crystal, system, functional, remark, result
pristine Mo(110), "MoCl5 adsorbed on a full inhibitor layer of CF3COOH (bound by CF3COOH → C2OF3* + O* + ½ H2; 3.9 per nm²), less one molecule per cell,, at a gas pressure of 10 Pa, in a 1.54 nm² simulation cell", transition-state theory on rev-vdW-DF2//r2SCAN+rVV10, "not checked against measurements; the inhibitors move aside, over an unknown barrier; with estimated vibrations", "log10 of the equilibrium fractional coverage by the intact molecule at 400 °C, ignoring reactions -1.7"
wurtzite gallium nitride, "nearest-neighbor V(Ga)–B(Ga) pair, μ_tot(q = 0) = 3 μB, μ_tot(q = -1) = 2 μB, q = -1 in a metastable atomic configuration", r2SCAN meta-GGA, the spin is unsure; such values missed their lab check, emission bandwidth at 0 K for electron capture by a center of charge 0 0.30 eV; emission FWHM at 0 K for hole capture in charge state -1 0.34 eV
monoclinic hafnium oxide, "C(O), O site with 4 Hf ligands, mean bond length 2.20 Å, net spin moment 0 μB when the charge is 0 and 1 μB when it is -1", DD-r2SCAN, one charge is never the lowest (negative U); a lower electronic state was found; the host also self-traps holes; such values missed their lab check, vertical emission energy for recombination of a valence band hole with the defect in charge state -1 1.13 eV
the reaction cyclo[C(CHC)CHCHCHCH]* → cyclo[C(CHC)CCHCHCH]* + H* on Ir(111), -, harmonic transition-state theory on rev-vdW-DF2, this method missed its lab check on barriers, "log10 k_fwd (s⁻¹) at 200 °C 2.8; log10 k_fwd (s⁻¹) at 300 °C 4.6; log10 k_fwd (s⁻¹) at 400 °C 5.9; 300 °C reverse rate constant per site at unit coverages, log10(k/s⁻¹) 8.0"